Computed values

Formula, System, Functional, Remark, Specific resistance of one spin channel alone (spin up) [fΩ m²], Specific resistance of one spin channel alone (spin down) [fΩ m²]
Co substituting for Ni at the Σ3 (112)[1-10] symmetric tilt grain boundary in CsCl-type NiAl, 4.98 solute atoms per nm², PBEsol + Landauer transport, the same calculation in r2SCAN missed its lab check on pure metals' clean boundaries; the solute hardly binds there; the solute's site lies off the boundary plane; what a magnetic solute adds depends strongly on the functional; the functionals differ on the solute's moment; may not be converged; its magnetic state is unsure, 0.931, 0.931
Co at the (11-23)[1-100] symmetric tilt grain boundary in hcp Ru, "substituting for Ru, 3.63 solute atoms per nm²", PBEsol + Landauer transport, the same calculation in r2SCAN missed its lab check on pure metals' clean boundaries; the solute changed the boundary's structure; what a magnetic solute adds depends strongly on the functional; the functionals differ on the solute's moment; may not be converged, 1.24, 1.28
Mn at the Σ5 [001] symmetric tilt grain boundary with (310) boundary plane in fcc Rh, "substituting for Rh, 1.09 solute atoms per nm²", LDA + Landauer transport, the same calculation in r2SCAN missed its lab check on pure metals' clean boundaries; what a magnetic solute adds depends strongly on the functional; may not be converged, 1.07, 1.04
Co at the Σ5 [001] symmetric tilt grain boundary with (310) boundary plane in fcc Cu, "substituting for Cu, 4.95 solute atoms per nm²", LDA + Landauer transport, the same calculation in r2SCAN missed its lab check on pure metals' clean boundaries; the functionals differ widely on the added resistance; what a magnetic solute adds depends strongly on the functional, 0.381, 1.65
Co substituting for Ru at the Σ3 (112)[1-10] symmetric tilt grain boundary in CsCl-type RuAl, 4.59 solute atoms per nm², r2SCAN + Landauer transport, this method missed its lab check on pure metals' clean boundaries; the solute changed the boundary's structure; what a magnetic solute adds depends strongly on the functional; may not be converged, 3.09, 2.59
Mn at the Σ11 (113)[1-10] symmetric tilt grain boundary in fcc Ir, "substituting for Ir, 2.72 solute atoms per nm²", r2SCAN + Landauer transport, this method missed its lab check on pure metals' clean boundaries; what a magnetic solute adds depends strongly on the functional; may not be converged, 0.749, 0.879